Computed values

MoF₅* + H* → MoF₄* + HF* on the Si-terminated (101̄1) surface of hexagonal MoSi₂ by optB88-vdW//rev-vdW-DF2 (remark: the same calculation in rev-vdW-DF2 missed its lab check; the surface itself rearranges) → activation barrier from the separately adsorbed reactants 1.77 eV
silicon–chlorine neutral-atom pair in isolation, zero of energy at infinitely separated atoms, lowest electronic state obtained by scalar-relativistic CCSD(T) (remark: not checked against measurements) → interaction energy (1.5 Å apart) 2.726 eV, interaction energy (1.6 Å apart) -0.392 eV, interaction energy (1.8 Å apart) -3.396 eV
rubidium–rhenium neutral-atom pair in isolation, zero of energy at infinitely separated atoms, lowest electronic state obtained by scalar-relativistic Hartree-Fock (remark: not checked against measurements; lacks spin-orbit coupling, which matters here) → interaction energy (3 Å apart) 0.946 eV
Cl on O's site in amorphous In-Ga-Zn oxide (In:Ga:Zn = 1:1:2) by HISS (remark: a learned potential made the glass; not checked against measurements) → standard deviation over sites of the reaction energy of filling the O vacancy (from ½Cl2, charge +2 when empty and +1 when filled, Fermi level at the conduction band minimum) 0.77 eV
Ge, substitutional hafnium by G₀W₀@r²SCAN + r²SCAN relaxation energies (remark: an unsure finite-size correction; spin-orbit coupling matters here, and is left out; less sure for a partly filled d or f shell; a charge may not be stable; not converged with the cell's size; not checked against measurements) → transition level above valence band (0/-1) 0.85 eV
Pt_6 cluster on TiN(111) with NH at 100% of the next-layer N sites, lowest-energy structure found, unreacted with the surface by PBEsol (remark: the same calculation in r2SCAN+rVV10 missed its lab check; a larger cell may hold a lower, longer shape; the program warned about an electronic state; an idealized termination) → binding energy per atom against free atoms (positive if bound) 4.33 eV
amorphous Al2O3 with 7.2 OH per nm², reaction O-H* + AlMe2(OiPr) → O-AlMe(OiPr)* + CH4 (AlMe2(OiPr) = isopropoxodimethylaluminium) at a full inhibitor layer of acetylacetone (enol) (bound by Hacac + OH* → C5H7O2* + H2O; 3.6 per nm²), 1.11 nm² cell by rev-vdW-DF2//r²SCAN+rVV10 (remark: not checked against measurements; one patch of a glass that a learned potential made; the slab has a lower form) → transition-state energy (relative to the separated reactants) 0.13 eV, activation barrier (from the adsorbed state) 1.56 eV, shift of the transition-state energy by the inhibitor (inhibited less uninhibited surface, each at its best site) 1.73 eV, reaction energy (from the separated reactants to the adsorbed products) -1.68 eV, reaction energy (from the separated reactants to the separated products) -1.67 eV
indium gallium oxide (amorphous, 1 In per 1 Ga), O atom (bonded to 2 In and 1 Ga; to 2 In and 2 Ga without the defect; 2.55 Å from the defect) at an O vacancy (charge 0; the missing O was bonded to 2 In and 1 Ga; nearest metals Ga at 1.5 Å, In at 1.7 Å, In at 2.7 Å, Ga at 3.1 Å and Ga at 3.2 Å) by HSE06 on r²SCAN geometries (remark: such values missed their lab check; a learned potential made the glass) → quadrupole coupling C_Q of ¹⁷O 4.43 MHz